SiF₂ on unpassivated CoSi₂(111), Si-Co-Si trilayer-terminated, coverage 0.91 per nm², intact by rev-vdW-DF2 → shortest Si_ads–Co_surf bond distance 2.17 angstrom
Si(CH₃)₃/Co(0001) by rev-vdW-DF2 → smallest bond length between Si of the adsorbate and Co of the surface 2.58 angstrom, C–Si bond length in the adsorbate 1.91 angstrom
SiH₂Cl on Co/Si-terminated CoSi(100) at an initial Co adatom coverage of 20.5 × 10¹⁴ cm⁻², 1.17 nm² cell by rev-vdW-DF2 (remark: an adsorbed state may be short-lived) → smallest bond length between Si of the adsorbate and Co of the surface 2.25 angstrom, smallest bond length between H of the adsorbate and Co of the surface 1.57 angstrom, Si–H bond length in the adsorbate 1.76 angstrom, Si–Cl bond length in the adsorbate 2.09 angstrom